Simulation summary

- silanol-terminated SiO₂ (α-cristobalite, (101) face) with 4.9 single ≡Si–OH sites per nm², O atom (in C3H9O3Si; bonded to 2 O) of the adsorbed product of the step O-SiMe3* + O3 → O-SiMe2(OOOMe)* (earlier: SiMe3(NMe2) binds at O-H and loses NMe2 as HNMe2), adsorption density 0.61 nm⁻²: PBEsol ΔSCF on r2SCAN+rVV10 geometries (remark: its lab check passed, but had no case like this; the product may have lower forms; less sure, as electrons probably drifted into a level that the hole pulls down) O 1s core-electron binding energy (CEBE) from the adsorbate-free substrate's vacuum level on a scale anchored to one measured line 540.98 eV, XPS chemical shift of O 1s from the substrate component 3.04 eV